{"compound": "clean bixbyite In2O3(111) surface", "system": "surface In atom (bonded to 5 O, and to I of the adsorbate; 0.8 Å below the adsorbate-free surface's top heavy atom) beside reacted SiH2I2 (split into H2ISi (on O) and I (on In)), coverage 0.56 per nm²", "method": "r2SCAN ΔSCF on r2SCAN+rVV10 geometries", "remark": "its lab check passed, but had no case like this; other products may be lower", "In 3d5/2 CLS relative to the substrate component [eV]": -0.15, "initial-state component of the In 3d5/2 binding energy shift with respect to the substrate line [eV]": -0.17, "relaxation contribution to the In 3d5/2 chemical shift with respect to the substrate peak [eV]": 0.02}
{"compound": "V_O–N complex near the a-SiO2/a-InGaZnO4 interface", "system": "3.1 Å into the amorphous InGaZnO4 from interface 2", "method": "HSE06", "remark": "one site in one model; this method missed its lab check", "isotropic N-14 hyperfine coupling constant of the atom with the largest spin density, charge state +2 [MHz]": 31.8}
{"compound": "Ga dangling bond with two As and one O back-bond near the Al2O3/cation-terminated In0.5Ga0.5As(001) interface", "system": "0.5 Å into the In0.5Ga0.5As from interface 1, the upper cation-terminated (001) face of In0.5Ga0.5As against Al2O3, total charge 0, reaction: Ga-H + H2O → Ga-OH + H2", "method": "r2SCAN + harmonic transition-state theory", "remark": "one path at one site in one model; the products have a lower arrangement; only H's modes are counted, with one too many at the saddle; no tunnelling; not checked against measurements", "reverse H/D kinetic isotope effect at 125 °C": 0.9, "reverse H/D kinetic isotope effect at 400 °C": 1.0}
{"compound": "H-terminated Si(100)-(2×1) (one H per dimer atom)", "system": "etch step (*Si)2(*SiH)SiF + HF(g) + H2O(g) → (*Si)2SiF2 + *SiH2 + H2O(g) (HF breaking the Si-Si dimer bond, with H2O as the proton's relay; biaxially strained by +2%), 1.23 nm² cell", "method": "RPBE//r2SCAN+rVV10", "remark": "r2SCAN+rVV10 missed its lab check on barriers; a higher saddle may lie on the way; the saddle covers only part of the step", "Ea (from the adsorbed state) [eV]": 1.39}
{"compound": "Si2H6 adsorbed on Ru(0001) precovered with 5.9 Cl per nm²", "system": "1.02 nm² cell", "method": "optB88-vdW//rev-vdW-DF2", "remark": "the same calculation in rev-vdW-DF2 missed its lab check on clean surfaces; an adsorbate has partly split; it may split as it lands", "adsorption energy, with more negative values meaning stronger binding [eV]": -2.54}
{"compound": "Ge(110), with one H on each top Ge atom, after replacing 6.6 H per nm² by Br", "system": "removal of one surface atom as GeBr4(g), 1.36 nm² cell", "method": "r2SCAN+rVV10", "remark": "not checked against measurements; an upper bound", "energy cost of removal at the easiest site found, with any ligands abstracted from the surface [eV]": 3.31}
{"compound": "gaseous OsF", "system": "name: osmium monofluoride", "method": "G0W0@ωB97X-D3(BJ)//ωB97X-D3(BJ)", "remark": "not checked against measurements", "negative of the energy of occupied level 1 relative to vacuum, counted from the highest, degenerate levels grouped [eV]": 8.1, "negative of the energy of occupied level 2 relative to vacuum, counted from the highest, degenerate levels grouped [eV]": 8.4, "negative of the energy of occupied level 3 relative to vacuum, counted from the highest, degenerate levels grouped [eV]": 9.5, "negative of the energy of occupied level 4 relative to vacuum, counted from the highest, degenerate levels grouped [eV]": 9.9, "negative of the energy of occupied level 5 relative to vacuum, counted from the highest, degenerate levels grouped [eV]": 10.5, "negative of the energy of occupied level 6 relative to vacuum, counted from the highest, degenerate levels grouped [eV]": 10.5}
{"compound": "decomposition of adsorbed Al(CH3)3 to adsorbed Al(CH3)2 and adsorbed CH3 on Al/Ru-terminated RuAl(110)", "method": "optB88-vdW//rev-vdW-DF2", "remark": "the same calculation in rev-vdW-DF2 missed its lab check; further bonds break past the saddle", "forward activation barrier from the adsorbed reactant [eV]": 0.11, "apparent activation energy relative to the gas-phase reactant [eV]": -1.66}
{"compound": "the reaction SiH2OCH(CH3)2* → CH3CH(CH3)O* + SiH2* on Si/Ti-terminated C54-TiSi2(131) (axes a < b < c)", "method": "harmonic transition-state theory on RPBE//rev-vdW-DF2", "log10 of the rate constant of the forward reaction in s⁻¹ at 200 °C": 11.1, "log10 of the rate constant of the forward reaction in s⁻¹ at 300 °C": 11.4, "log10 of the rate constant of the forward reaction in s⁻¹ at 400 °C": 11.7, "log10 of the reverse rate constant in s⁻¹ at 300 °C, per site at unit coverages": 6.6}
{"compound": "aluminium nitride (AlN)", "space_group": "#186", "system": "P replacing N at a screw-type threading dislocation with a c-type Burgers vector, Burgers vector [0001], line along [0001], lowest core structure found, one defect per 10.0 Å of line", "method": "HSE06 on r2SCAN geometries", "remark": "not checked against measurements", "ground-state charge of the core-segregated defect with EF at the middle of the band gap [e]": 0.00, "lowest-formation-energy charge state in the bulk crystal, EF at midgap [e]": 0.00, "Fermi level above the bulk VBM at which the defect at the core changes between charge states +2 and 0 [eV]": 2.64, "charge transition level ε(+2/+1) in the bulk, relative to the VBM [eV]": 0.08, "charge transition level ε(+1/0) in the bulk, relative to the VBM [eV]": 0.91}
{"compound": "the reaction Ni(Me-amd)2* → Ni(CH3NC(CH3)NCH2)(Me-amd)* + H* on Al/Ni-terminated NiAl(110) precovered with 7.3 CH3 per nm²", "system": "1.64 nm² cell, Me-amd: N,N'-dimethylacetamidinate", "method": "harmonic transition-state theory on RPBE//rev-vdW-DF2", "remark": "the barrier may be far too high, as the path may not begin at the reactant's lowest pose; the surface itself rearranges; the layer rearranges into a higher form than its reference, and a lower one may exist; may be too fast, as any rise to the separated fragments isn't counted", "log10 of the unblocked reaction probability per gas-surface encounter at 300 °C (no blocking by the layer)": -50.5}
{"compound": "clean (010) face of orthorhombic NiSi (Pnma, shortest axis b)", "system": "Nb atom (in Cl3Nb; bonded to 3 Cl, and to 4 Si and 4 Ni of the surface) of reacted NbCl5 (split into Cl3Nb (on Ni and Si), Cl (on Si) and Cl (on Ni and Si)), coverage 0.89 per nm²", "method": "PBEsol ΔSCF on r2SCAN+rVV10 geometries", "remark": "not checked against measurements; the thin slab distorts; the surface is metastable, as it has a lower form; other products may be lower; less sure for a transition metal in a compound", "shift in Nb 3d5/2 core ionisation energy (binding energy plus adsorbate-free surface work function) relative to niobium attached to 5 Cl in NbCl5 gas [eV]": -5.97}
{"compound": "hafnium diboride (HfB2)", "space_group": "#191", "system": "carbon trapped by the hafnium vacancy", "method": "PBEsol on rescaled r2SCAN geometries", "remark": "not checked against measurements", "log10 of the vacancy-to-host-atom ratio at which half of the carbon is trapped at 100 °C": -26.2, "log10 of the vacancy-to-host-atom ratio at which half of the carbon is trapped at 400 °C": -15.2, "log10 of the vacancy-to-host-atom ratio at which half of the carbon is trapped at 800 °C": -10.2}
{"compound": "unmodified platinum (111)", "system": "ordered monolayer of the amine C18H39N (R-NH2 → RNH2*, R = octadecyl), 3.75 molecules per nm², 1 per cell", "method": "rev-vdW-DF2", "N_gauche in the tails [per cell]": 0, "avg. no. of bonds to substrate [per molecule]": 1, "length of the bond between the molecule's nitrogen atom and the surface platinum atom [angstrom]": 2.15}
{"compound": "amorphous In-Ga-Zn oxide (In:Ga:Zn = 1:2:1)", "system": "Ga atom (bonded to 4 O; 3.15 Å from the defect) at interstitial H (charge +1; as a hydroxyl; nearest metals Ga at 2.3 Å, Ga at 2.6 Å, In at 2.7 Å, Ga at 2.8 Å and In at 3.0 Å)", "method": "HSE06 on r2SCAN geometries", "remark": "such values missed their lab check; a learned potential made the glass; the sign means little, as η is near 1", "⁷¹Ga quadrupolar coupling constant C_Q [MHz]": -18.0}
{"compound": "amorphous Ga2O3 (a-Ga2O3)", "system": "Ga atom (bonded to 5 O; 3.91 Å from the defect) (the lower in coupling of 2 such) at an O vacancy holding one H (charge +1; as H on metal; the missing O was bonded to 3 Ga; nearest metals Ga at 1.7 Å, Ga at 1.9 Å, Ga at 2.8 Å, Ga at 2.9 Å and Ga at 3.2 Å)", "method": "LAK on r2SCAN geometries", "remark": "such values missed their lab check; a learned potential made the glass", "⁷¹Ga quadrupolar coupling constant C_Q [MHz]": -21.2}
{"compound": "monoclinic zirconium oxide", "space_group": "#14", "system": "Sc–H defect pair (Sc(Zr)–H(i)), charge -1, spin 1/2, about C1 symmetry, nucleus: Sc with 7 O at 2.09 to 2.23 Å and 1 H at 2.27 Å, part of the defect, 4.18 Å from the atom with the most spin", "method": "DD-PBE0 on HSE06 geometries", "remark": "transition-metal guests' couplings missed their lab check; this charge is never the stable one", "isotropic component of the ⁴⁵Sc hyperfine interaction [MHz]": 1.22, "anisotropic hyperfine constant b of ⁴⁵Sc (A∥ = a + 2b) [MHz]": 0.46}
{"compound": "gas-phase abstraction Mo((CH3)3CN)2(N(CH3)2)2 + CH3 → Mo(CH3C(CH2)(CH3)N)((CH3)3CN)(N(CH3)2)2 + CH4", "method": "r2SCAN-D4//ωB97X-D3(BJ)", "remark": "the same calculation in ωB97M-V missed its lab check on transition metals' reaction enthalpies; a species has a lower, rearranged form", "298 K reaction enthalpy [kJ/mol]": -12.5}
{"compound": "(001)-oriented anatase TiO2 after surface hydroxylation (4.7 × 10¹⁴ terminal OH groups/cm²)", "system": "O atom (in C4H13N2OTi; bonded to H and Ti; donating an H bond to O) of the adsorbed product of the step O-Ti(NMe2)3* + OH → O-Ti(NMe2)2(OH)* + NMe2 (earlier: Ti(NMe2)4 binds at O-H and loses NMe2 as HNMe2), coverage 0.78 per nm²", "method": "HSE06 ΔSCF on r2SCAN+rVV10 geometries", "remark": "not checked against measurements; the real surface's full reconstruction is left out; the product may have lower forms", "XPS chemical shift of O 1s vs. O bonded to 2 H in H2O(g) [eV]": -3.71}
{"compound": "gas-phase dissociative ionization e⁻ + CoCp(C4H6) → CoCp⁺ + 1,3-C4H6 + 2 e⁻", "system": "ligand: butadiene", "method": "ωB97M-V//ωB97X-D3(BJ)", "remark": "not checked against measurements", "thermochemical threshold at 0 K [eV]": 8.89}
{"compound": "gaseous hmds", "system": "name: bis(trimethylsilyl)aminyl radical", "method": "G0W0@ωB97X-D3(BJ)//ωB97X-D3(BJ)", "remark": "not checked against measurements", "negative of the energy of occupied level 19 relative to vacuum, counted from the highest, degenerate levels grouped [eV]": 22.6, "negative of the energy of occupied level 20 relative to vacuum, counted from the highest, degenerate levels grouped [eV]": 22.9, "negative of the energy of occupied level 21 relative to vacuum, counted from the highest, degenerate levels grouped [eV]": 24.1, "negative of the energy of occupied level 22 relative to vacuum, counted from the highest, degenerate levels grouped [eV]": 25.2}
{"compound": "non-crystalline MgAl2O4", "system": "one Kr atom, at one cell's bottleneck, centred 0.8 Å from the nearest atom of the undisturbed glass, closest contact Kr to Al 2.43 Å", "method": "transition-state theory on r2SCAN+rVV10", "remark": "not checked against measurements; a learned potential made the glass; bonds of the glass change; a lower path may be missing; uncertain by an order of magnitude or more; a real film may be far more permeable", "cell-specific log10 permeability (mol/(m s Pa), dilute gas, T = 25 °C)": -113.0, "cell-specific log10 permeability (mol/(m s Pa), dilute gas, T = 200 °C)": -76.6, "cell-specific log10 permeability (mol/(m s Pa), dilute gas, T = 400 °C)": -58.2}
{"compound": "bare Ta(110)", "system": "ordered monolayer of the phosphonic acid C12H11O3P (R-PO(OH)2 → RPO3H* + ½ H2, R = biphenyl-4-yl), 4.35 molecules per nm², 2 per cell", "method": "rev-vdW-DF2", "remark": "this kind of calculation missed its lab check", "monolayer thickness (top atom of the uncoated surface to top atom of the molecules, excluding H) [angstrom]": 11.8}
{"compound": "(10-10) surface of wurtzite (P63mc) ZnO", "system": "with water at a chemical potential of -1.0 eV from a free molecule's energy at 0 K, lowest termination found", "method": "r2SCAN+rVV10", "remark": "not checked against measurements", "water areal density [H2O per nm²]": 6.0}